* the gas-phase reaction TaCl4(hfac) → TaCl4 + hfac, hfac: hexafluoroacetylacetonato: ωB97M-V//PBE0-D3(BJ) (remark: not checked against measurements) DH_298 (bond dissociation enthalpy) 389.5 kJ/mol, reaction Gibbs energy, ΔrG, at T = 298 K and p = 1 bar 321 kJ/mol, reaction Gibbs energy, ΔrG, at T = 500 K and p = 1 bar 274 kJ/mol, reaction Gibbs energy, ΔrG, at T = 700 K and p = 1 bar 227 kJ/mol
* gas-phase reaction SiEt → Si + Et: PBE0-D3(BJ) DH_298 (bond dissociation enthalpy) 272.9 kJ/mol, molar reaction entropy Δ_rS_m at 298 K and 1 bar 134 J/(mol K)
* the gas-phase reaction YCp3(AsH3) → YCp3 + AsH3: r2SCAN-D4//PBE0-D3(BJ) (remark: not checked against measurements) DH_298 (bond dissociation enthalpy) 37.5 kJ/mol
* gas-phase reaction BCl3(NHMe2) → BCl3 + HNMe2: r2SCAN-D4//PBE0-D3(BJ) (remark: this method missed its lab check) DH_298 (bond dissociation enthalpy) 127.7 kJ/mol
* the gas-phase reaction As(OH)3 → As(OH)2 + OH: ωB97M(2)//PBE0-D3(BJ) (remark: not checked against measurements) DH_298 (bond dissociation enthalpy) 388.8 kJ/mol
* gas-phase reaction HfCl3(NHEt) → HfCl3 + NHEt: r2SCAN-D4//PBE0-D3(BJ) (remark: not checked against measurements) DH_298 (bond dissociation enthalpy) 405.3 kJ/mol
* the gas-phase reaction Ti(C5Me5)(OMe)3 → Ti(OMe)3 + C5Me5: PBE0-D3(BJ) (remark: not checked against measurements) DH_298 (bond dissociation enthalpy) 276.6 kJ/mol, molar reaction entropy Δ_rS_m at 298 K and 1 bar 270 J/(mol K)
* the gas-phase reaction ScCl2(SH) → ScCl2 + SH: PBE0-D3(BJ) (remark: not checked against measurements) DH_298 (bond dissociation enthalpy) 376.8 kJ/mol, molar reaction entropy Δ_rS_m at 298 K and 1 bar 139 J/(mol K)
* gas-phase reaction Ti(iBu)Cl3 → TiCl3 + iBu: PBE0-D3(BJ) DH_298 (bond dissociation enthalpy) 202.2 kJ/mol, molar reaction entropy Δ_rS_m at 298 K and 1 bar 190 J/(mol K)
* gas-phase reaction PbF4 → PbF3 + F: CCSD(T)//PBE0-D3(BJ) DH_298 (bond dissociation enthalpy) 307.0 kJ/mol
* gas-phase reaction Ta(NtBu)Br3 → Ta(NtBu)Br2 + Br: r2SCAN-D4//PBE0-D3(BJ) DH_298 (bond dissociation enthalpy) 412.4 kJ/mol
* gas-phase reaction MoI5 → MoI4 + I: PBE0-D3(BJ) DH_298 (bond dissociation enthalpy) 67.6 kJ/mol, molar reaction entropy Δ_rS_m at 298 K and 1 bar 128 J/(mol K)
* gas-phase reaction Ir(Me-amd)(cod) → Ir(Me-amd) + cod, Me-amd: N,N'-dimethylacetamidinato, cod: 1,5-cyclooctadiene: CCSD(T)//PBE0-D3(BJ) (remark: not checked against measurements) DH_298 (bond dissociation enthalpy) 487.0 kJ/mol
* gas-phase reaction LaHCl2 → LaCl2 + H: r2SCAN-D4//PBE0-D3(BJ) (remark: not checked against measurements) DH_298 (bond dissociation enthalpy) 280.9 kJ/mol
* gas-phase reaction Te(OSiMe3)2 → Te(OSiMe3) + OSiMe3: ωB97M(2)//PBE0-D3(BJ) (remark: not checked against measurements) DH_298 (bond dissociation enthalpy) 302.1 kJ/mol
* gas-phase reaction GeMe3(NCO) → GeMe3 + NCO: PBE0-D3(BJ) (remark: not checked against measurements) DH_298 (bond dissociation enthalpy) 434.9 kJ/mol, molar reaction entropy Δ_rS_m at 298 K and 1 bar 153 J/(mol K)
* the gas-phase reaction AuMe(OH2) → AuMe + H2O: r2SCAN-D4//PBE0-D3(BJ) (remark: this method missed its lab check) DH_298 (bond dissociation enthalpy) 71.4 kJ/mol
* gas-phase reaction SiCl2(C2H4) → SiCl2 + C2H4: PBE0-D3(BJ) (remark: not checked against measurements) DH_298 (bond dissociation enthalpy) 118.1 kJ/mol, molar reaction entropy Δ_rS_m at 298 K and 1 bar 169 J/(mol K)
* gas-phase reaction Pd(CO)4 → Pd(CO)3 + CO: r2SCAN-D4//PBE0-D3(BJ) (remark: not checked against measurements) DH_298 (bond dissociation enthalpy) 58.8 kJ/mol
* gas-phase reaction Rh(iPr-amd)(chd) → Rh(iPr-amd) + chd, chd: 1,3-cyclohexadiene, iPr-amd: N,N'-diisopropylacetamidinato: ωB97M(2)//PBE0-D3(BJ) (remark: not checked against measurements; a ground state's spin is unsure) DH_298 (bond dissociation enthalpy) 347.0 kJ/mol
* gas-phase reaction Hf(NHtBu)(OMe)3 → Hf(OMe)3 + NHtBu: r2SCAN-D4//PBE0-D3(BJ) (remark: not checked against measurements) DH_298 (bond dissociation enthalpy) 383.3 kJ/mol
* gas-phase reaction TiCl4(AsH3) → TiCl4 + AsH3: ωB97M-V//PBE0-D3(BJ) (remark: not checked against measurements) DH_298 (bond dissociation enthalpy) 2.9 kJ/mol, reaction Gibbs energy, ΔrG, at T = 298 K and p = 1 bar -37 kJ/mol, reaction Gibbs energy, ΔrG, at T = 500 K and p = 1 bar -65 kJ/mol, reaction Gibbs energy, ΔrG, at T = 700 K and p = 1 bar -93 kJ/mol
* gas-phase reaction La(SH)3 → La(SH)2 + SH: ωB97M(2)//PBE0-D3(BJ) (remark: not checked against measurements) DH_298 (bond dissociation enthalpy) 391.1 kJ/mol
* gas-phase reaction Cu(hfac)(vtms) → Cu(vtms) + hfac, hfac: hexafluoroacetylacetonato, vtms: vinyltrimethylsilane: ωB97M-V//PBE0-D3(BJ) (remark: not checked against measurements) DH_298 (bond dissociation enthalpy) 499.1 kJ/mol, reaction Gibbs energy, ΔrG, at T = 298 K and p = 1 bar 430 kJ/mol, reaction Gibbs energy, ΔrG, at T = 500 K and p = 1 bar 382 kJ/mol, reaction Gibbs energy, ΔrG, at T = 700 K and p = 1 bar 334 kJ/mol
* gas-phase reaction MoCl4(NMe2) → MoCl4 + NMe2: ωB97M(2)//PBE0-D3(BJ) (remark: not checked against measurements) DH_298 (bond dissociation enthalpy) 193.7 kJ/mol
* gas-phase reaction PMe2(NCO) → PMe2 + NCO: r2SCAN-D4//PBE0-D3(BJ) (remark: not checked against measurements) DH_298 (bond dissociation enthalpy) 360.6 kJ/mol
* the gas-phase reaction Cr(CO)5(SMe2) → Cr(CO)5 + Me2S: r2SCAN-D4//PBE0-D3(BJ) (remark: this method missed its lab check) DH_298 (bond dissociation enthalpy) 143.6 kJ/mol
* gas-phase reaction Cu(hfac)2(OMe2) → Cu(hfac)2 + Me2O, hfac: hexafluoroacetylacetonato: r2SCAN-D4//PBE0-D3(BJ) (remark: this method missed its lab check) DH_298 (bond dissociation enthalpy) 51.2 kJ/mol
* gas-phase reaction VMe4 → VMe3 + Me: ωB97M-V//PBE0-D3(BJ) DH_298 (bond dissociation enthalpy) 211.1 kJ/mol, reaction Gibbs energy, ΔrG, at T = 298 K and p = 1 bar 163 kJ/mol, reaction Gibbs energy, ΔrG, at T = 500 K and p = 1 bar 131 kJ/mol, reaction Gibbs energy, ΔrG, at T = 700 K and p = 1 bar 100 kJ/mol
* gas-phase reaction Fe(OAc)2 → Fe(OAc) + OAc: ωB97M(2)//PBE0-D3(BJ) (remark: not checked against measurements; the functionals disagree widely; a ground state's spin is unsure) DH_298 (bond dissociation enthalpy) 476.8 kJ/mol
* gas-phase reaction Si(NH2)(NMe2)3 → Si(NMe2)3 + NH2: r2SCAN-D4//PBE0-D3(BJ) (remark: not checked against measurements) DH_298 (bond dissociation enthalpy) 431.3 kJ/mol
* gas-phase reaction Ga(NMe2)2(OH) → Ga(NMe2)(OH) + NMe2: CCSD(T)//PBE0-D3(BJ) (remark: not checked against measurements) DH_298 (bond dissociation enthalpy) 312.0 kJ/mol